Computed values

r²SCAN+rVV10 predicts that a neutral Ge-on-Co antisite (site 2 of 2) in CoGeO3 (C2/c) (40-atom cell) has a total spin magnetic moment of the cell of 21 Bohr magnetons and a largest single-site spin moment (m_max) of 2.644 Bohr magnetons.
rev-vdW-DF2+SOC predicts that Ni at the Ag position in Ag1 C1 N1 O1 (#11) (on 1 of 8 sublattice sites) has a total spin magnetic moment of the cell of 0.997 Bohr magnetons, a largest single-site spin moment (m_max) of 0.822 Bohr magnetons and a magnitude of the largest atomic orbital magnetic moment of 0.101 Bohr magnetons.
GGA-PBEsol predicts that a neutral Te antisite on the Cd site (next to 2 Se and 2 Te) in Cd2 Hg2 Se1 Te3 (#38) (32-atom host supercell) has a total spin magnetic moment of the cell of 1.926 Bohr magnetons and a largest single-site spin moment (m_max) of 0.605 Bohr magnetons.
LDA predicts that Ag at the Mg position in Bi2 Cs2 Mg1 Sr1 (#115) (on 1 of 4 sublattice sites) (remark: doubtful) has a total spin magnetic moment of the cell of 0.007 Bohr magnetons and a largest single-site spin moment (m_max) of 0.001 Bohr magnetons.
r²SCAN+D3(BJ) gives the neutral Sn vacancy (site 2 of 2) in Se8 Sn2 Ti1 Zr1 (#156) (48-atom host supercell) (remark: doubtful: the moment doesn't fit the electron count, so bands are partly filled on this k-mesh) a total spin magnetic moment of the cell of 3.779 Bohr magnetons and a largest single-site spin moment (m_max) of 0.474 Bohr magnetons.
r²SCAN gives Hf substituting for Cu in MgCu2SiS4 (Pmn21) (1 in 8) a total spin magnetic moment of the cell of 1 Bohr magnetons.
GGA-PBEsol gives N at the O position in H1 Ho1 O1 (#216) (with 25% nitrogen) (remark: doubtful) a total spin magnetic moment of the cell of 16.24 Bohr magnetons and a largest single-site spin moment (m_max) of 3.871 Bohr magnetons.
r²SCAN gives Cr substituting for Cu in chalcopyrite CuAlS2 (I-42d) (1 in 10) a total spin magnetic moment of the cell of 5 Bohr magnetons and a largest single-site spin moment (m_max) of 3.908 Bohr magnetons.
r²SCAN+rVV10 gives the neutral Ni vacancy in Co1 Fe1 Ni1 O4 (#74) (28-atom host supercell) a total spin magnetic moment of the cell of 24 Bohr magnetons and a largest single-site spin moment (m_max) of 3.748 Bohr magnetons.
HISS predicts that Fe substituting for Bi in Ti4SnBiN2 (P-6m2) (1 in 4) (remark: doubtful) has a total spin magnetic moment of the cell of 3.295 Bohr magnetons.
r²SCAN predicts that the neutral F vacancy (site 1 of 6) in a sheet of Ca1 F12 Sb2 (30-atom host supercell) has a total spin magnetic moment of the cell of 1 Bohr magnetons and a largest single-site spin moment (m_max) of 0.297 Bohr magnetons.
GGA-PBEsol predicts that Er at the W position in wolframite-type MgWO₄ (on 1 of 4 sublattice sites) has a total spin magnetic moment of the cell of 6 Bohr magnetons and a largest single-site spin moment (m_max) of 3.162 Bohr magnetons.
r²SCAN predicts that Sr at the vanadium position in ilmenite-type CuVO₃ (#148) (on 1 of 8 sublattice sites) has a total spin magnetic moment of the cell of 3 Bohr magnetons and a largest single-site spin moment (m_max) of 0.448 Bohr magnetons.
SCAN+rVV10 predicts that a neutral In vacancy (site 1 of 2) in InGa2PAs2 (P3m1) (36-atom cell) (remark: doubtful) has a total spin magnetic moment of the cell of 0.287 Bohr magnetons and a largest single-site spin moment (m_max) of 0.064 Bohr magnetons.
r²SCAN gives a neutral Fe antisite on the Mn site (8-fold site) in Fe1 Mn5 Ni4 (#83) (30-atom host supercell) a total spin magnetic moment of the cell of 73.41 Bohr magnetons and a largest single-site spin moment (m_max) of 3.789 Bohr magnetons.
LAK predicts that a neutral Sr interstitial in SrCrF4 (I4/mcm) (24-atom cell) has a total spin magnetic moment of the cell of 18 Bohr magnetons and a largest single-site spin moment (m_max) of 4.570 Bohr magnetons.
GGA-PBEsol predicts that the neutral La vacancy in Cr1 Ga6 La2 (#225) (36-atom host supercell) (remark: not the ground state; doubtful) has a total spin magnetic moment of the cell of 3.363 Bohr magnetons and a largest single-site spin moment (m_max) of 1.138 Bohr magnetons.
rVV10 predicts that Co at the Hg position in montroydite (HgO) (#62) (on 1 of 16 sublattice sites) has a total spin magnetic moment of the cell of 3 Bohr magnetons and a largest single-site spin moment (m_max) of 2.334 Bohr magnetons.
r²SCAN gives a neutral K interstitial in K2AuSb (Cmcm) (32-atom cell) (remark: doubtful: the moment doesn't fit the electron count, so bands are partly filled on this k-mesh) a total spin magnetic moment of the cell of 0.501 Bohr magnetons and a largest single-site spin moment (m_max) of 0.060 Bohr magnetons.
r²SCAN+rVV10 predicts that Ir at the Ta position (next to 3 N and 3 O) in γ-TaNO (on 1 of 12 sublattice sites) has a total spin magnetic moment of the cell of 2 Bohr magnetons and a largest single-site spin moment (m_max) of 0.729 Bohr magnetons.
optB86b-vdW gives the neutral Cd vacancy (next to 2 S, 1 Se and 1 Te) in Cd6 S2 Se3 Te1 (#157) (36-atom host supercell) (remark: doubtful: the moment doesn't fit the electron count, so bands are partly filled on this k-mesh) a total spin magnetic moment of the cell of 0.991 Bohr magnetons and a largest single-site spin moment (m_max) of 0.260 Bohr magnetons.
rSCAN gives Te at the Br position (site 2 of 2) in Br6 K2 Sn1 Sr1 (#146) (with 16.7% tellurium) (remark: doubtful: the moment doesn't fit the electron count, so bands are partly filled on this k-mesh) a total spin magnetic moment of the cell of 0.500 Bohr magnetons and a largest single-site spin moment (m_max) of 0.214 Bohr magnetons.
optPBE-vdW gives Nb at the Ru position in Al2 Ru1 (#70) (on 1 of 8 sublattice sites) (remark: doubtful: the moment doesn't fit the electron count, so bands are partly filled on this k-mesh) a total spin magnetic moment of the cell of 1.73 Bohr magnetons and a largest single-site spin moment (m_max) of 0.565 Bohr magnetons.
WC gives Ti at the Al position in Al6 Ca4 O13 (#217) (on 1 of 12 sublattice sites) a total spin magnetic moment of the cell of 0.915 Bohr magnetons and a largest single-site spin moment (m_max) of 0.735 Bohr magnetons.
optB88-vdW+U gives Fe substituting for Ta in Ta2SnO6 (C2/c) (1 in 8) a total spin magnetic moment of the cell of 3 Bohr magnetons and a largest single-site spin moment (m_max) of 2.695 Bohr magnetons.
BEEF-vdW predicts that Ru at the Pt position in L12 Fe₃Pt (#221) (on 1 of 8 sublattice sites) (remark: doubtful) has a total spin magnetic moment of the cell of 68.59 Bohr magnetons.
GGA-PBEsol predicts that Rh at the Ge position in LiNbO3-type ZnGeO₃ (#161) (on 1 of 8 sublattice sites) has a total spin magnetic moment of the cell of 1 Bohr magnetons and a largest single-site spin moment (m_max) of 0.484 Bohr magnetons.
r²SCAN predicts that F at the O position (next to 2 Ti) in O6 Pb2 Ti1 Zr1 (#25) (with 8.33% fluorine) has a total spin magnetic moment of the cell of 0.999 Bohr magnetons and a largest single-site spin moment (m_max) of 0.798 Bohr magnetons.
r²SCAN+rVV10 gives Sc at the Zn position (site 2 of 2) in 4H-ZnS (on 1 of 16 sublattice sites) (remark: doubtful: the moment doesn't fit the electron count, so bands are partly filled on this k-mesh) a total spin magnetic moment of the cell of 0.889 Bohr magnetons and a largest single-site spin moment (m_max) of 0.476 Bohr magnetons.
r²SCAN predicts that the neutral Cl vacancy (next to 1 Cs, 3 K and 2 Rb) in Cl4 Cs1 K2 Rb1 (#10) (32-atom host supercell) has a total spin magnetic moment of the cell of 1 Bohr magnetons and a largest single-site spin moment (m_max) of 0.028 Bohr magnetons.
r²SCAN gives a neutral Br-on-S antisite in RbTaSBr4 (C2) (28-atom cell) a total spin magnetic moment of the cell of 1 Bohr magnetons and a largest single-site spin moment (m_max) of 0.447 Bohr magnetons.
GGA-PBEsol predicts that Ru at the Sr position in tetragonal perovskite SrHfO₃ (on 1 of 6 sublattice sites) has a total spin magnetic moment of the cell of 3.997 Bohr magnetons and a largest single-site spin moment (m_max) of 3.198 Bohr magnetons.